Calculated properties

We ran rev-vdW-DF2 on r²SCAN+rVV10 geometries on the reaction Ga-O + H2 → Ga-H + H-O of one molecule with one Ga-O bond in amorphous phase of Ga2O3 (for one representative 1.87 Å Ga–O bond, attacked Ga coordinated by 4 O, leaving O by 3 Ga, at 111° and 121° to the breaking bond) (remark: the same calculation in r2SCAN+rVV10 missed its lab check on reaction energies; a learned potential made the glass; other bonds change too; the search is unsure in glasses with a metal; reducing the cations instead may be far more favourable) and found that its ΔEr with respect to the isolated gas molecule and the empty glass host (exothermic if < 0) is 1.28 eV.
When the reaction O-Mn(iPr-amd)* + H2 → O-MnH* + HiPr-amd (co-reactant's ligand exchange; following O-H* + Mn(iPr-amd)2 → O-Mn(iPr-amd)* + HiPr-amd; the grafted Mn is bonded to one O and one OH of the surface; iPr-amd = N,N'-diisopropylacetamidinato) on α-cristobalite SiO2(101) with 4.9 single Si-OH groups per nm² (A = 1.63 nm² per surface cell) is calculated with r²SCAN+rVV10, the new Mn-H bond length in the product is 1.69 Å.
We ran optB88-vdW//rev-vdW-DF2 on Al(N(CH3)2)2F* decomposition to Al(N(CH3)2)2* + F* on the Al termination of Ni2Al3(10-11) (remark: this method puts whole depositions too far uphill) and found that its reaction energy at infinite separation of the adsorbed species is 0.56 eV.
When the dissociation of adsorbed CH3OH into adsorbed CH3O and H on CH2CHCH2-precovered Ru(0001) (2.9 CH2CHCH2 per nm²) (in-plane cell area 1.02 nm²) is calculated with harmonic transition-state theory on rev-vdW-DF2 (remark: this method missed its lab check on clean surfaces' barriers; any barrier to entering the layer is left out), the base-10 logarithm of the reaction probability per incident gas molecule at 300 °C, if not blocked by the layer is -2.2.
When the vapor-phase conversion of [Ni(tmeda)Cl2] and SiH(CH3)3 into [NiH(tmeda)Cl] and SiCl(CH3)3 via exchange of ligands (tmeda: tetramethylethylenediamine) is calculated with transition-state theory with Eckart tunneling on ωB97M-V//ωB97X-D3(BJ) (remark: not checked against measurements), the decadic logarithm of the reaction rate constant in cm³ per molecule per second at 100 °C in the high-pressure limit is -27.9, the decadic logarithm of the reaction rate constant in cm³ per molecule per second at 200 °C in the high-pressure limit is -25.4, the decadic logarithm of the reaction rate constant in cm³ per molecule per second at 300 °C in the high-pressure limit is -23.7 and the decadic logarithm of the reaction rate constant in cm³ per molecule per second at 400 °C in the high-pressure limit is -22.5.
When the band of the antisymmetric N-H stretch of NH2 bonded to Hf (the higher in wavenumber of 2 such; one mode per cell) at the reacting site before the step N-HfCl(NH2)2* + NH3 → N-Hf(NH2)3* + HCl (earlier: HfCl4 binds at N-H and loses Cl as HCl, then NH3 replaces the grafted group's Cl with NH2, releasing HCl (twice)) on β-phase Si3N4 (0001) surface with areal densities of 6.0 NH2/nm² and 6.0 NH/nm² (in-plane cell area of 1.5 nm²) is calculated with r²SCAN+rVV10 (remark: such values missed their lab check in r2SCAN+rVV10), the harmonic vibrational frequency is 3583 cm⁻¹, the Morse-corrected vibrational frequency is 3423 cm⁻¹ and the harmonic wavenumber after deuteration (H → D) is 2639 cm⁻¹.
When the reaction O-H* + Si2Cl6 → O-Si(SiCl3)Cl2* + HCl (first ligand exchange; SiCl3 = trichlorosilyl) on hydroxylated monoclinic-phase HfO2(-111) at 2.3 terminal OH, 2.3 bridging OH and 2.3 H2O per nm² (in-plane supercell area of 1.31 nm²) is calculated with HSE06-D3(BJ)//r²SCAN+rVV10 (remark: not checked against measurements; includes a rearrangement of the surface; other bonds change too), the reactant adsorption energy (negative if bound) is -1.11 eV.
We ran r²SCAN with half a core hole on an O atom (neighbours Zn at 1.92 Å (which has 4 O), Zn at 2.01 Å (4 O), In at 2.22 Å (5 O), In at 2.27 Å (6 O)) in non-crystalline In-Zn oxide of metal composition In:Zn = 1:1 (quenched sample no. 7, free of defects, convolved with a 1 eV broadening function, energies calibrated on the observed peak of ZnO) (remark: not checked against measurements; a learned potential made the glass) and found that its oxygen K-edge photoabsorption cross section at peak 1 of 3 is 0.82 Mb, its O K-edge absorption cross section at the 2nd of 3 peaks is 1.24 Mb and its O K-edge absorption cross section at the 3rd of 3 peaks is 0.66 Mb.
We ran r²SCAN+rVV10 with HSE06 band edges + a polaron self-interaction correction on Ag_Zn in MgZnSe2 (P-4m2, no. 115) (alloy with ordered site occupancies, growth conditions best suited to forming the defect, μ_Ag − μ_Ag(elemental) = -0.15 eV, μ_Zn − μ_Zn(elemental) = -1.59 eV) (remark: not checked against measurements) and found that its formation energy at the VBM for charge state 0 is 0.78 eV.
When the reaction HCl(g) → Cl(surface) + 1/2 H2(g) on Cl-adsorbed Si(111) (θ = 3.9 Cl/nm², clean starting surface: 2×2 with adatoms and rest atoms) (surface area of 1.53 nm² per cell) is calculated with r²SCAN+rVV10 (remark: this method missed its lab check on metals), the avg. reaction energy, zero to current coverage is -1.83 eV.
We ran hybrid DFT (HSE06) on Os on C's site in C (Fd-3m) (charge -1, spin 1/2, about C3v symmetry, nucleus: C with 4 C at 1.54 to 1.56 Å, 3.08 Å from the atom with the most spin, mean of 3 alike) and found that its isotropic ¹³C hyperfine coupling constant is 13.5 MHz, its dipolar part of the ¹³C hyperfine interaction, (A∥ − A_iso)/2 is 0.56 MHz, its spin-up minus spin-down electron count in the atom's Voronoi cell is 0.006 electrons, its local s-channel spin population (PAW-sphere projection) is 0.002 electrons and its p-orbital spin population in the atom's PAW sphere is 0.001 electrons.
When an isolated [110] nanowire with a diameter of 0.77 nm, made of Ru2Al3 (I4/mmm, no. 139) (modeled as a periodic Al9Ru6 cell of 15 atoms) is calculated with RPBE on rescaled r²SCAN geometries, the density of states at the Fermi level is 0.489 states/(eV atom).
We ran rev-vdW-DF2 on CH3CH2OH(ad) → CH2CH2OH(ad) + H(ad) on Cp/Ir(111) (Cp precoverage 1.9 × 10¹⁴ cm⁻²) (in-plane cell area 1.61 nm²) (remark: this method missed its lab check on clean surfaces' barriers; the layer has a lower arrangement that the search missed; it binds differently on the clean surface; the clean surface's cell may differ in width) and found that its transition-state destabilization relative to the clean surface, both energies referenced to the gas (positive = less stable) is 0.31 eV.
We ran DFT (r2SCAN) on the recoil ejection of Ga from the surface of pristine (10-10) facet of GaN (kicked atom Ga (3 Ga-N bonds to the surface, height 0.26 Å below the highest atom), launched at 25° to the outward surface normal, azimuth random among open directions, cell area 0.99 nm², 0 K) (remark: not checked against measurements) and found that its unrelaxed binding energy of Ga (cost of removal as a neutral atom, all atoms fixed) is 8.93 eV.
When a cobalt adatom on magnesium (0001) is calculated with RPBE (remark: the same calculation in r2SCAN+rVV10 missed its lab check on barriers), the lowest-barrier direction's hop activation energy is 0.041 eV.
We ran DFT (LDA) on wz-ZnO with a cation-site Be concentration of 8.33% ((0001) thin film, +2% epitaxial strain, one Zn44Be4O48 SQS supercell, lowest unconstrained path found for ferroelectric switching of 48 f.u.) (remark: not checked against measurements) and found that its ferroelectric switching energy barrier is 55.2 meV per formula unit.
When a silicon monovacancy near the interface of Si4O5N2 with the (001) face of silicon (3.4 Å on the Si side of interface 1, site bonded to 4 Si atoms) is calculated with hybrid DFT (HSE06) (remark: one site in one model; this method missed its lab check), the 29Si isotropic hyperfine interaction at the main spin-bearing atom, charge state +1 is -276.5 MHz.
When an O atom (neighbours Zn at 1.99 Å (which has 4 O), Zn at 2.02 Å (3 O), In at 2.08 Å (4 O), Zn at 2.20 Å (4 O); 2.52 Å from the defect) at an O vacancy holding one H (charge +1; as H on metal; the missing O was bonded to 1 In and 3 Zn; nearest metals Zn at 1.7 Å, In at 1.9 Å, Zn at 2.2 Å, Zn at 2.7 Å and In at 3.3 Å) in non-crystalline In-Zn oxide of metal composition In:Zn = 1:2 is calculated with DFT (r2SCAN) (remark: not checked against measurements; a learned potential made the glass; without the cell's charged background, about 0.2 eV higher per unit of positive charge; with the core hole its sign may differ), the initial-state O 1s core-level binding energy shift relative to the O average in the defect-free film is 0.39 eV and the initial-state O 1s core-level binding energy shift relative to the same atom in the defect-free structure is 0.42 eV.
We ran r²SCAN on HSE06 geometries on Sn_Mg in rock-salt magnesium monoxide (charge +1, spin 1/2, about Oh symmetry, nucleus: Mg with 6 O at 2.09 to 2.11 Å, 5.96 Å from the atom with the most spin, mean of 12 alike) (remark: this charge is never the stable one; the isotropic part lacks core polarization) and found that its ²⁵Mg isotropic hyperfine coupling constant is -0.68 MHz and its ²⁵Mg axial hyperfine parameter b (A∥ = a + 2b) is -0.02 MHz.
When the reaction Al(N(CH3)2)3I* → Al(N(CH3)2)2I* + N(CH3)2* on Al/Cu-terminated η2-CuAl(001) (axes b < c < a) is calculated with optB88-vdW//rev-vdW-DF2 (remark: the same calculation in rev-vdW-DF2 missed its lab check; DFT didn't follow the whole path), the activation energy from the adsorbed reactant is 0.81 eV.
We ran DFT (LDA) on polar orthorhombic (Pca21) ZrO2 (biaxial strain +3% in the (011) film plane, domain-wall-free polarization switching through the t-phase) (remark: the same calculation in r2SCAN+rVV10 missed its lab check; the tetragonal structure is distorted; real films switch at far lower fields) and found that its Ec (intrinsic, max. path slope, forward) is 10.7 MV/cm and its backward-switching intrinsic Ec, from the steepest gradient of the energy–polarization path is 10.7 MV/cm.
When an O atom (bonded to 3 Hf at 2.09 to 2.18 Å; 1.1 Å from the defect's centre; 1.9 Å into the amorphous HfO2 from the interface) at an O vacancy (charge +2; 1.1 Å into the amorphous HfO2 from the interface) in a stack of amorphous HfO2 on monolayer WS2 is calculated with HSE06 ΔSCF on HSE06+D3(BJ) geometries (remark: atoms' shifts narrowly missed their lab check; one small model of the interface; atoms move off their sites; the defect has rebonded away from its first site), the O 1s binding energy shift relative to the average inside the defect-free amorphous HfO2 is 0.46 eV.
When an O atom (neighbours Zn at 1.93 Å (which has 4 O), Zn at 1.96 Å (4 O), Zn at 2.00 Å (4 O), In at 2.15 Å (5 O)) in non-crystalline In-Zn oxide of metal composition In:Zn = 1:5 (quenched sample no. 3, free of defects, convolved with a 1 eV broadening function, energies calibrated on the observed peak of ZnO) is calculated with LAK with a full core hole on r²SCAN geometries (remark: such values missed their lab check; a learned potential made the glass), the oxygen K-edge absorption peak energy (5th of 5 peaks) is 543.7 eV.
When vacant O site in amorphous In–Sn oxide (In:Sn = 5:1) (site-averaged) is calculated with hybrid DFT (HSE06) (remark: a learned potential made the glass; not checked against measurements; the RPA puts such levels lower in energy; some of its traps are shallow in r2SCAN, and may ionise in a larger cell; leaves out sites that trap nothing; at some sites another trap is over 1 eV lower), the charge-state transition level (+2/0) under the CBM is -0.77 eV, the thermodynamic transition level ε(+2/0) measured downwards from the CBM, after any downhill hop in each charge state is -1.01 eV and the ε(+2/0) referenced downward from E_CBM, both charge states constrained to one site is -0.64 eV.
We ran DFT (r2SCAN) on an O atom (bonded to 3 Ga; 2.92 Å from the defect) at interstitial H (charge +1; as a hydroxyl; nearest metals Ga at 2.4 Å, Ga at 2.6 Å, In at 2.7 Å, Ga at 2.8 Å and Ga at 3.0 Å) in amorphous In-Ga-Zn-O (In:Ga:Zn = 2:3:1) (remark: not checked against measurements; a learned potential made the glass; without the cell's charged background, about 0.2 eV higher per unit of positive charge; with the core hole its sign may differ) and found that its initial-state O 1s core-level binding energy shift relative to the O average in the defect-free film is -0.01 eV and its initial-state O 1s core-level binding energy shift relative to the same atom in the defect-free structure is 0.10 eV.
We ran hybrid DFT (HSE06) on the P_Si-Si_Hf complex in zircon-type hafnium(IV) silicate (ground-state structure at each charge state q) (remark: its two charges lie on unlike sites or axes; not checked against measurements) and found that its charge-state transition level (0/-1) referenced to the VBM is 5.11 eV, its pressure derivative of the (0/-1) level position above the valence-band maximum is 55 meV/GPa and its pressure derivative of the (0/-1) level depth below the conduction-band minimum is -30 meV/GPa.
When a short-circuited W(110)/Hf0.5Zr0.5O2(001)/W(110) capacitor with a polar Pca2_1 film (8 cation planes thick, ordered alloy, bcc W strained to fit the film, single domain, polarization counted from cubic fluorite, with Si in place of all the outermost cations at its top interface, at the bottom electrode) is calculated with r²SCAN+rVV10 (remark: this method missed its lab check; an interface reacted; includes any change in the interface's bonding), the change in electron Schottky barrier height on polarization reversal (P away from minus toward the electrode) is -0.57 eV and the effective screening length of the electrodes is -0.046 Å.
We ran HSE06 ΔSCF on r²SCAN+rVV10 geometries on a Ga atom (in Cl5Ga2; bonded to 3 Cl, and to O of the surface) of the adsorbed product of the step O-H* + Ga2Cl6 → O-Ga2Cl5* + HCl on hydroxylated α-Al2O3(0001) surface with 15.3 bridging OH groups per nm² (surface coverage 0.73 nm⁻²) (remark: its lab check passed, but had no case like this; its calibration, in a metal, may not carry over; the product may have lower forms) and found that its BE(Ga 2p3/2) relative to E_vac of the surface prior to adsorption (single-line experimental calibration) is 1122.28 eV.
When an In atom (bonded to 6 O at 2.10 to 2.43 Å) in non-crystalline In-Ga oxide of metal composition In:Ga = 2:1 (pristine, quenched model 8) is calculated with HSE06 on r²SCAN geometries (remark: such values missed their lab check, which had only other elements; a learned potential made the glass), the ¹¹⁵In NMR quadrupolar coupling parameter C_Q is -210 MHz.
We ran r²SCAN+rVV10 on Mg- and Mo-codoped o-HfO2 (Pca2₁), Mg at 3.12% and Mo at 3.12% of the cation sublattice (zero stress, single Hf30MgMoO64 SQS cell, homogeneous polarization switching with polar and spacer layers interchanged) (remark: not checked against measurements; another path to the same state is lower) and found that its ferroelectric switching energy barrier is 71.5 meV per formula unit.
When the recoil ejection of Mo from the surface of pristine molybdenum (211) surface (surface-normal outward recoil, Er = 9.333 eV, Mo with 12 Mo-Mo bonds to the surface, 1.05 Å below the topmost atom, lateral cell 0.97 nm², 0 K, one trajectory) is calculated with r²SCAN molecular dynamics, the m(Mo) within the atomic spheres at t = 107.24 fs is 4.13 μ_B, the m(Mo) within the atomic spheres at t = 132.96 fs is 4.34 μ_B, the m(Mo) within the atomic spheres at t = 164.48 fs is 4.45 μ_B, the m(Mo) within the atomic spheres at t = 200.41 fs is 4.51 μ_B and the m(Mo) within the atomic spheres at t = 242.41 fs is 4.55 μ_B.
When a Zn atom (neighbours O at 1.93, 1.93, 2.06 and 2.15 Å; nearest metal Ga at 3.09 Å; 2.27 Å from the defect) at an O vacancy (charge +2; the missing O was bonded to 3 Ga and 1 Zn; nearest metals Zn at 2.3 Å, Ga at 2.4 Å, Ga at 2.5 Å, Ga at 2.6 Å and Ga at 3.2 Å) in non-crystalline Ga-Zn oxide of metal composition Ga:Zn = 5:1 is calculated with DFT (r2SCAN) (remark: not checked against measurements; a learned potential made the glass; includes a lasting rearrangement of the glass; without the cell's charged background, about 0.2 eV higher per unit of positive charge; with the core hole its sign may differ), the initial-state Zn 1s core-level binding energy shift relative to the Zn average in the defect-free film is 0.58 eV and the initial-state Zn 1s core-level binding energy shift relative to the same atom in the defect-free structure is 0.65 eV.